Sr3BiTe4 [I4/mmm] was studied in r²SCAN+rVV10, where its average QTAIM charge of Sr equals 1.48 e, its average QTAIM charge of Bi equals 0.50 e and its average QTAIM charge of Te equals -1.24 e.

PdNiY₂O₆ [P2₁/c, #14] was studied in r²SCAN+U, where its 2p orbital population per O atom (occupied states) equals 5.0 and its occupied O 2p band centre relative to the VBM equals -2.75 eV.